Calculated properties

Calculations on a neutral iron-on-rhodium antisite defect in tetragonal FeRh<sub>2</sub>Al<sub>3</sub> (P4/mmm) (supercell of 24 atoms) with DFT (LDA) yield a N(E) within ~0.4 eV of E<sub>F</sub> of 0.567 states/eV per atom, an electron spin polarization in an energy window around E<sub>F</sub> of -30.11 %, a net spin magnetization integrated over the cell of 2.006 μ_B and a maximum local spin moment of 1.123 μ_B.

Calculations on a gallium atom occupying a zinc lattice site in monoclinic La<sub>3</sub>Pd<sub>4</sub>Zn<sub>4</sub> (C2/m) (1 out of 12) with DFT-r2SCAN yield a lattice parameter a of 8.534 Å, a lattice parameter b of 14.44 Å, a cell parameter along the c axis of 4.202 Å, a mean distance between the dopant and its 5 nearest neighbours of 2.679 Å and an atomic volume change ΔΩ/Ω<sub>0</sub> of 0.078 %.

Calculations on Zr3Pd4Ge2Si2 (C2/m) with DFT-r2SCAN yield a N(E) within ~0.4 eV of E<sub>F</sub> of 0.334 states/eV per atom.

With DFT-r2SCAN, we obtain for a neutral vacancy on the calcium sublattice in tetragonal CaZnSi<sub>2</sub>N<sub>4</sub> (I-4) (supercell of 40 atoms) an average outward displacement of the defect's nearest neighbors of 0.013 Å and a largest displacement of a host atom of 0.397 Å.

Calculations on CsRbSr2Sb2 (P4mm) with AK13 yield a reciprocal of the direction-averaged inverse hole effective mass of 1.401 m₀.

With GW (G0W0@r²SCAN), we obtain for TeAsI (P21/m) a calculated smallest direct gap of 1.400 eV.

Calculations on an aluminum atom occupying a tin lattice site (next to 6 Se) in trigonal Sn<sub>2</sub>Ge<sub>2</sub>S<sub>3</sub>Se<sub>5</sub> (P3m1) (1 out of 6) with rev-vdW-DF2 (remark: doubtful: it includes the strain energy of another functional's geometry) yield an energy of substitution of -1.04 eV.

Calculations on a palladium atom occupying a copper lattice site in cubic ZrCo<sub>4</sub>Cu (F-43m) (1 out of 4) with DFT-HSE06 yield a N(E) within ~0.4 eV of E<sub>F</sub> of 0.415 states/eV per atom, an electron spin polarization in an energy window around E<sub>F</sub> of -8.26 %, a net spin magnetization integrated over the cell of 25.69 μ_B and a maximum local spin moment of 1.995 μ_B.